DFT results

Compound  Case  Functional  Remark  Rh 3d5/2 core-electron binding energy (CEBE) from E$_{F}$ on a scale anchored to one measured line [eV]  Binding energy offset of the rhodium 3d5/2 photoemission peak from the substrate's own peak [eV]
Rh(111) (clean surface)  surface Rh atom (bonded to 9 Rh, and to N of the adsorbate; 0.1 Å above the adsorbate-free surface's top heavy atom) beside intact adsorbed HNMe2, areal coverage of 1.01 per square nanometer  PBEsol ΔSCF on r2SCAN+rVV10 geometries  its lab check passed, but had no case like this  307.14  -0.08